{"formula": "a-SiO2 with an OH site density of 4.1 sites/nm²", "case": "reaction O-H* + HfCl4 → O-HfCl3* + HCl at a full inhibitor layer of trimethoxy(phenyl)silane (bound by SiPh(OMe)3 + H* → SiC8H11O2* + CH4O; 2.1 per nm²), simulation cell cross-section 1.45 nm²", "xc": "r2SCAN+rVV10", "remark": "not checked against measurements; one patch of a glass that a learned potential made; the slab has a lower form", "transition-state level, with the zero of energy at the separated reactants [eV]": -0.76, "ΔE‡ (from the adsorbed state) [eV]": 0.70, "inhibitor-induced shift in transition-state energy (inhibited minus uninhibited surface, each at its best site) [eV]": -0.03, "reaction energy with the products still adsorbed, referenced to the separated reactants [eV]": -0.96, "overall reaction energy, separated reactants to separated products [eV]": -0.59}